Simulation summary

Sc3MgCu4 (R-3m) / DFT (r2SCAN) / states at the Fermi level: 0.53 per eV per atom
hexagonal ZrTh2B6C3 (P6/mmm, hexagonal) / DFT (r2SCAN) / states at the Fermi level: 0.26 per eV per atom
MnFePd4Ga2 (P4/mmm) / DFT (r2SCAN) / states at the Fermi level: 0.41 per eV per atom
tetragonal Au2Sc3 (P4/mbm, tetragonal) / DFT (r2SCAN) / states at the Fermi level: 0.90 per eV per atom
tetragonal AuCu3Pt2 (P4/mmm, tetragonal) / DFT (r2SCAN) / states at the Fermi level: 0.40 per eV per atom
tetragonal Pt2Pd2Ni (I4/mmm, tetragonal) / DFT (r2SCAN) / states at the Fermi level: 0.83 per eV per atom
hexagonal IrZr6Se2 (P-62m, hexagonal) / DFT (r2SCAN) / states at the Fermi level: 0.51 per eV per atom
trigonal NiThSiH (P3m1, trigonal) / DFT (r2SCAN) / states at the Fermi level: 0.42 per eV per atom
orthorhombic AlRuW (Cmcm, orthorhombic) / DFT (r2SCAN) / states at the Fermi level: 0.38 per eV per atom
orthorhombic PtRuNbTa (Pmmm, orthorhombic) / DFT (r2SCAN) / states at the Fermi level: 0.76 per eV per atom
Fe3Ir8 (C2/m) / DFT (r2SCAN) / states at the Fermi level: 0.68 per eV per atom
orthorhombic AuCuSi (Fmmm, orthorhombic) / DFT (r2SCAN) / states at the Fermi level: 0.15 per eV per atom
tetragonal GaPt5Sc (P4/mmm, tetragonal) / DFT (r2SCAN) / states at the Fermi level: 0.59 per eV per atom
monoclinic PdNbTe2 (P2_1/c, monoclinic) / r2SCAN+rVV10 / states at the Fermi level: 0.35 per eV per atom
delta-Al3Ni2 / DFT (r2SCAN) / states at the Fermi level: 0.23 per eV per atom
orthorhombic IrTa (Pmma, orthorhombic) / DFT (r2SCAN) / states at the Fermi level: 0.70 per eV per atom